Crystal & System & Functional & Remark & Core-level F 1s binding energy (from the Fermi level, calibrated to one measured line) [eV] \\
\hline
bare, unpassivated NiSi(010) (space group No. 62, Pnma setting, b shortest) & F atom (in CF; bonded to C) of reacted CF2 (split into CF (on Ni and Si) and F (on Si)), coverage 0.89 per nm² & r²SCAN ΔSCF on r²SCAN+rVV10 geometries & its lab check passed, but had no case like this; the thin slab distorts; the surface is metastable, as it has a lower form; other products may be lower & 685.06 \\